First-principles data

formula & symmetry & functional & lowest Γ-point phonon frequency excluding acoustic modes (imaginary reported as negative) [cm^-1] \\
\hline
hexagonal Li5Pd & P-62m, #189 & r2SCAN & 115.7 \\